Calculated properties

HSE06 run on beta-silicon nitride (P63/m), P_Si–H_i complex, charge +1, spin 1/2, about C1 symmetry, nucleus: P with 4 N at 1.65 to 1.66 Å, part of the defect, 3.11 Å from the atom with the most spin (remark: this charge is never the stable one) finished: site spin magnetisation (Voronoi-cell integration) = 0.001 electrons, atomic p spin population ρp (PAW sphere) = 0.001 electrons, d-projected spin magnetization within the atom's PAW sphere = 0.001 electrons
DD-PBE0 on HSE06 geometries run on 4H-SiC (P63mc), O on C's site, 4H polytype, charge +1, spin 1/2, on the hexagonal site of C, about Cs symmetry, nucleus: Si with 3 C at 1.85 Å, with the most spin finished: site spin magnetisation (Voronoi-cell integration) = 0.415 electrons
PBEsol on HSE06 geometries run on monoclinic hafnium dioxide (P21/c), C_O–F_i complex, charge 0, spin 1/2, on the O site with 3 Hf at a mean 2.08 Å, about C1 symmetry, nucleus: Hf with 7 O at 2.09 to 2.27 Å and 1 C at 2.21 Å, 2.21 Å from the atom with the most spin (remark: a lower, rearranged state exists) finished: site spin magnetisation (Voronoi-cell integration) = -0.010 electrons
r2SCAN on HSE06 geometries run on alpha-quartz silicon dioxide, point defect Pt_Si, charge 0, spin 1, about C2 symmetry, nucleus: Si with 4 O at 1.61 to 1.63 Å, 3.17 Å from the atom with the most spin, mean of 2 alike finished: site spin magnetisation (Voronoi-cell integration) = 0.001 electrons
DD-PBE0 on HSE06 geometries run on c-silicon, Ge_Si–Si_i complex, charge +1, spin 1/2, about Cs symmetry, nucleus: Si with 3 Si at 2.37 to 2.39 Å and 1 Ge at 2.42 Å, 2.8 Å from the atom with the most spin (remark: this charge is never the stable one) finished: site spin magnetisation (Voronoi-cell integration) = 0.013 electrons
r2SCAN on HSE06 geometries run on HfSiO4 (I41/amd), Al on Si's site, charge +1, spin 1, about C2 symmetry, nucleus: Hf with 8 O at 2.05 to 2.29 Å, 2.19 Å from the atom with the most spin, mean of 2 alike (remark: a lower, rearranged state exists) finished: site spin magnetisation (Voronoi-cell integration) = -0.011 electrons
r2SCAN on HSE06 geometries run on cubic yttrium(III) oxide, point defect V_Y, charge +1, spin 1, on the Y site with 6 O at a mean 2.28 Å, about C1 symmetry, nucleus: Y with 6 O at 2.23 to 2.32 Å, 2.28 Å from the atom with the most spin (remark: the state is in doubt) finished: site spin magnetisation (Voronoi-cell integration) = -0.004 electrons
HSE06 run on disilicon dinitride oxide (Cmc21), F_O–V_Si complex, charge -1, spin 1, about C1 symmetry, nucleus: F with 1 Si at 1.58 Å, part of the defect, 3.01 Å from the atom with the most spin finished: site spin magnetisation (Voronoi-cell integration) = 0.001 electrons, atomic p spin population ρp (PAW sphere) = 0.001 electrons
HSE06 run on zinc-blende Si0.5Ge0.5 (F-43m), V_Si–H_i complex, an ordered alloy, charge 0, spin 1/2, about Cs symmetry, nucleus: Ge with 4 Si at 2.40 to 2.41 Å, 3.96 Å from the atom with the most spin, mean of 2 alike finished: site spin magnetisation (Voronoi-cell integration) = 0.037 electrons, s-projected spin magnetization within the atom's PAW sphere = 0.004 electrons, atomic p spin population ρp (PAW sphere) = 0.020 electrons, d-projected spin magnetization within the atom's PAW sphere = 0.001 electrons
DD-PBE0 on HSE06 geometries run on HfZrO4 (Pc), Al on Hf's site, polar orthorhombic phase, Hf and Zr in alternate (001) planes, charge 0, spin 1/2, about C1 symmetry, nucleus: Hf with 7 O at 2.01 to 2.44 Å, 2.44 Å from the atom with the most spin (remark: a lower, rearranged state exists) finished: site spin magnetisation (Voronoi-cell integration) = -0.007 electrons